Within DFT-PBEsol, tetragonal LaCrCoSi2 (P4/nmm, No. 129) is found to have a mean atomic volume of 16.3 Å^3/atom.
Within DFT (r2SCAN), tetragonal MgNiAl5 (P4mm, No. 99) is found to have a formation energy per atom of -0.13 eV per atom.
rhombohedral Ti3Tc2Os2Sb2 (R-3m, No. 166) was studied in DFT (r2SCAN), where its mean atomic volume equals 17.0 Å^3/atom.
Within DFT (r2SCAN), orthorhombic Sn2C (Pmma, No. 51) is found to have a density ρ of 4.78 g/cm^3, a decomposition energy (negative if stable) of 146 meV per atom, a cohesive energy of 4.57 eV per atom and a density of states at the Fermi level of 0.16 per eV per atom.
rhombohedral Ti7Ru5Os4Sb4 (R3m, No. 160) was studied in DFT (r2SCAN), where its magnetic moment equals 0.00 Bohr magnetons per atom.
Within DFT (r2SCAN), hexagonal Nb2Fe3Si (P6_3/mmc, No. 194) is found to have a density ρ of 7.89 g/cm^3, a decomposition energy (negative if stable) of -13 meV per atom, a cohesive energy of 5.60 eV per atom and a density of states at the Fermi level of 0.94 per eV per atom.
rhombohedral ZrVZn (R3m, No. 160) was studied in DFT (r2SCAN), where its density ρ equals 6.81 g/cm^3, its decomposition energy (negative if stable) equals 43 meV per atom, its cohesive energy equals 4.12 eV per atom and its density of states at the Fermi level equals 0.84 per eV per atom.
Within r²SCAN+rVV10, monoclinic PmTaBr8 (P2/c, No. 13) (remark: 4f moments left out) is found to have a magnetic moment of 0.00 Bohr magnetons per atom.
monoclinic NbNi3Se5 (P2_1/m, No. 11) was studied in r²SCAN+rVV10, where its mean atomic volume equals 18.3 Å^3/atom.
Within HSE06+D3, monoclinic ZnSn2Sb2 (C2, No. 5) is found to have a theoretical band-gap energy of 0.54 eV.
Within r²SCAN+rVV10, tetragonal Cu4WSe5 (P-42_1m, No. 113) is found to have a mean atomic volume of 20.9 Å^3/atom.
trigonal Cs3(CN)2Cl (P-3m1, No. 164) was studied in diffusion Monte Carlo on cohesion (with LDA's fixed nodes), where its DMC cohesive energy equals 4.43 eV per atom.
orthorhombic copper antimony diselenide (Cmc2_1, No. 36) was studied in DFT (r2SCAN), where its magnetic moment equals 0.00 Bohr magnetons per atom.
orthorhombic Li2CoP4O12 (Pbcn, No. 60) was studied in hybrid DFT (HSE06), where its formation energy per atom equals -2.26 eV per atom.
hexagonal HoCCl6 (P6_3/m, No. 176) was studied in r²SCAN+rVV10 (remark: 4f moments left out), where its magnetic moment equals 0.00 Bohr magnetons per atom.
half-Heusler VNiSb was studied in DFT (r2SCAN), where its theoretical band-gap energy equals 0.00 eV.
Within rev-vdW-DF2, rhombohedral HgBF4 (R-3m, No. 166) is found to have a formation energy per atom of -2.37 eV per atom.
trigonal CuCo3O4 (P-3m1, No. 164) was studied in r²SCAN+U, where its theoretical band-gap energy equals 0.00 eV.
Within r²SCAN+rVV10, orthorhombic Au(NO3)3 (Fmm2, No. 42) (NM calculation) is found to have a formation energy per atom of -0.19 eV per atom.
Within DFT (r2SCAN), Zn2MoO5 (Pnma) is found to have a formation energy per atom of -1.81 eV per atom.
SnGeC (Cmmm) was studied in DFT (r2SCAN), where its density ρ equals 4.93 g/cm^3, its decomposition energy (negative if stable) equals 66 meV per atom, its cohesive energy equals 4.85 eV per atom and its density of states at the Fermi level equals 0.01 per eV per atom.
Within DFT (r2SCAN), tetragonal dimanganese arsenide (P4/nmm, No. 129) is found to have an energy gain of noncollinear order over the lowest collinear state of 15.0 meV per magnetic atom, an energy gain of noncollinear order at fixed geometry of 11.2 meV per magnetic atom, a noncoplanar energy gain ΔE vs. the lowest collinear or coplanar spin arrangement of 0.0 meV per magnetic atom, an energy gain of the lowest magnetic state found (collinear or noncollinear) over the trial's own order of 15.0 meV per magnetic atom, a relative spin angle θ for the closest neighbors that are not collinear of 88 deg and a net magnetization per magnetic atom after relaxation of the spin directions of 0.00 μ_B.
Within DFT (r2SCAN), monoclinic K5Ti2F13 (Cm, No. 8) is found to have a mean atomic volume of 17.1 Å^3/atom.
HfIr12In3B2 (P-4m2) was studied in DFT (r2SCAN), where its theoretical band-gap energy equals 0.00 eV.
monoclinic Ag3V4O12 (C2, No. 5) was studied in DFT (r2SCAN), where its bulk modulus B0 equals 54 GPa.
Within hybrid DFT (HSE06), CuZn2FeO4 (P-3m1) is found to have a maximum magnetic moment on an individual atom of 4.09 μ_B, a spontaneous magnetization of 0.00 T and an energy gain of the FM state over the most stable alternative spin configuration of -4 meV per magnetic atom.
Within r²SCAN+rVV10, monoclinic K2V2S5 (C2/c, No. 15) is found to have a formation energy per atom of -1.22 eV per atom.
NdPO4 (P21/c) was studied in DFT (r2SCAN) (remark: 4f levels left out), where its theoretical minimum direct band gap equals 6.41 eV.
orthorhombic Na7VO6 (Pna2_1, No. 33) was studied in hybrid DFT (HSE06), where its theoretical minimum direct band gap equals 3.54 eV.
Within hybrid DFT (HSE06), tetragonal KMgSb (P4/nmm, No. 129) is found to have a theoretical minimum direct band gap of 1.90 eV.
orthorhombic MoNi2Si2 (Pbcm, No. 57) was studied in DFT (r2SCAN), where its magnetic moment equals 0.00 Bohr magnetons per atom.
Within r²SCAN+rVV10, Gd2PdAuSe5 (P21/m) is found to have a density ρ of 8.60 g/cm^3, a decomposition energy (negative if stable) of 108 meV per atom, a cohesive energy of 4.58 eV per atom and a density of states at the Fermi level of 0.26 per eV per atom.